First-principles data

crystal  system  functional  remark  energy of the transition state relative to the gas-phase reactant [eV]
reaction Ru(Me-amd)2(CO)2* → Ru(CH3NC(CH3)NCH2)(Me-amd)(CO)2* + H* on Ru(0001) precovered with 10.1 H per nm²  1.59 nm² cell, Me-amd: N,N'-dimethylacetamidinate  RPBE//rev-vdW-DF2  the search may have missed a lower arrangement of the layer; any barrier to entering the layer is left out  1.47